Computed values

DFT (r2SCAN) run on SrCoOSe in P63mc finished: distance to the next valence band of its spin = 0.00 eV
DFT (r2SCAN) run on NaZnHP2O7 in P-1 finished: bulk over shear modulus = 1.83, longitudinal sound speed = 5.77 km/s, transverse sound speed = 3.24 km/s, mean sound speed = 3.61 km/s, Debye temperature = 487 K, minimum lattice thermal conductivity = 1.4 W/(m K)
DFT (r2SCAN) run on ZrTi₄N₂ in #166 finished: net magnetic moment = 0.00 μB per atom
DFT (r2SCAN) run on V₂CrRh₉ in #123 finished: bulk modulus = 260 GPa
DFT (r2SCAN) run on TiAgAl in #74 finished: formation energy = -0.18 eV per atom
r²SCAN+U run on LiNiRhO₄ in #74 finished: calculated whole band gap of the insulating spin = 2.54 eV
DFT (r2SCAN) run on MgAg2Ga2 in I4/mmm finished: electrons per atom (filled shells, Ag 4d) = 9.8, band centre from the Fermi level (filled shells, Ag 4d) = -5.42 eV, electrons per atom (filled shells, Ga 4s) = 1.2, band centre from the Fermi level (filled shells, Ga 4s) = -6.41 eV, electrons per atom (filled shells, Ga 4p) = 2.4, band centre from the Fermi level (filled shells, Ga 4p) = -3.79 eV
DFT (r2SCAN) run on PdZr₆N₄ in #63 finished: mean Bader charge (Pd) = -2.19 e, mean Bader charge (Zr) = 1.68 e, mean Bader charge (N) = -1.97 e